Computed values

1. V_O–Cl complex near the a-HfO$_2$/a-In$_2$O$_3$ interface, 2.0 Å into the amorphous HfO2 from interface 1: HISS (remark: one site in one model; a metastable level in HSE06; includes a wider rearrangement of the stack; the same calculation in HSE06 missed its lab check) transition level above valence band of amorphous In2O3 (+3/+2) 2.45 eV